First-principles data

reaction Ru(tmm)* + O* → Ru* + CH2C(CH2)CH2O* on Ru(0001), tmm: trimethylenemethane | rev-vdW-DF2 (remark: this method missed its lab check; the saddle is only one stage's, and another may be higher; a much lower path may exist; DFT didn't follow the whole path) | reaction barrier referenced to the separately adsorbed reactants: 2.09 eV
bimolecular surface reaction of CH3CH2OH and N(CH3)2 adsorbates to HN(CH3)2 and CH3CH2O adsorbates on the (110) face of molybdenum | RPBE//rev-vdW-DF2 | reaction barrier referenced to the separately adsorbed reactants: 0.44 eV